Calculations on Hf-site Li in ordered Hf<sub>0.5</sub>Zr<sub>0.5</sub>O<sub>2</sub> (space group P2<sub>1</sub>) (an ordered alloy) with DD-RSH-CAM yield a distance between Li and its nearest neighbor O in the +1 charge state of 1.92 Å, a Li displacement from the ideal lattice site, charge state +1 of 0.53 Å, a distance between Li and its nearest neighbor O in the 0 charge state of 1.86 Å, a Li displacement from the ideal lattice site, charge state 0 of 0.55 Å, a distance between Li and its nearest neighbor O in the -1 charge state of 1.94 Å and a Li displacement from the ideal lattice site, charge state -1 of 0.34 Å.
Calculations on Hf-site Li in tetragonal HfO<sub>2</sub> with HSE06 hybrid DFT yield a distance between Li and its nearest neighbor O in the -3 charge state of 2.15 Å and a Li displacement from the ideal lattice site, charge state -3 of 0.01 Å.
With r2SCAN meta-GGA, we obtain for Pb-site Li in ZrPbO<sub>3</sub> (space group Pbam) (on the 4g site with 4 O neighbours at a mean 2.50 Å) a distance between Li and its nearest neighbor O in the +1 charge state of 1.97 Å, a Li displacement from the ideal lattice site, charge state +1 of 0.73 Å, a distance between Li and its nearest neighbor O in the -1 charge state of 1.96 Å and a Li displacement from the ideal lattice site, charge state -1 of 0.79 Å.